First-principles data

We ran anisotropic Eliashberg theory in r2SCAN on N8 Sc5 Zr3 (R-3m, rhombohedral) and found that its superconducting temperature by anisotropic Eliashberg theory in r2SCAN, with any correction for spin-orbit coupling is 0.5 K.

We ran anisotropic Eliashberg theory in r2SCAN on MoB (P21/m) (spin-orbit: if heavy) and found that its superconducting temperature by anisotropic Eliashberg theory in r2SCAN, with any correction for spin-orbit coupling is 14.6 K.

When Li2 Nb5 Pd1 (P4/nmm, tetragonal) (spin-orbit: if heavy) is calculated with anisotropic Eliashberg theory in r2SCAN, the superconducting temperature by anisotropic Eliashberg theory in r2SCAN, with any correction for spin-orbit coupling is 9.8 K.

We ran anisotropic Eliashberg theory in r2SCAN on Ba2Zn5Ga3 (Amm2) (spin-orbit: if heavy) and found that its superconducting temperature by anisotropic Eliashberg theory in r2SCAN, with any correction for spin-orbit coupling is 1.5 K.

When Ge1 Li1 O4 Zn2 (I-42m, tetragonal) (spin-orbit: if heavy) is calculated with anisotropic Eliashberg theory in r2SCAN, the superconducting temperature by anisotropic Eliashberg theory in r2SCAN, with any correction for spin-orbit coupling is 8.1 K.

When PdH (R3m) (spin-orbit: if heavy) is calculated with anisotropic Eliashberg theory in r2SCAN, the superconducting temperature by anisotropic Eliashberg theory in r2SCAN, with any correction for spin-orbit coupling is 2.1 K.

When N4 O1 Ti5 (C2/m, monoclinic) is calculated with anisotropic Eliashberg theory in r2SCAN, the superconducting temperature by anisotropic Eliashberg theory in r2SCAN, with any correction for spin-orbit coupling is 13.6 K.

We ran anisotropic Eliashberg theory in r2SCAN on L12 ScAl3 (spin-orbit: if heavy) and found that its superconducting temperature by anisotropic Eliashberg theory in r2SCAN, with any correction for spin-orbit coupling is 0.0 K.

When Ni5 Si3 (P63/mcm, hexagonal) is calculated with anisotropic Eliashberg theory in r2SCAN, the superconducting temperature by anisotropic Eliashberg theory in r2SCAN, with any correction for spin-orbit coupling is 0.0 K.

When H6 Li1 Rh1 Sc1 (F-43m, cubic) (spin-orbit: if heavy) is calculated with anisotropic Eliashberg theory in r2SCAN, the superconducting temperature by anisotropic Eliashberg theory in r2SCAN, with any correction for spin-orbit coupling is 2.2 K.

We ran anisotropic Eliashberg theory in r2SCAN on Al2 Ca1 Ga2 N10 Ti5 (P3m1, trigonal) (spin-orbit: if heavy) and found that its superconducting temperature by anisotropic Eliashberg theory in r2SCAN, with any correction for spin-orbit coupling is 18.9 K.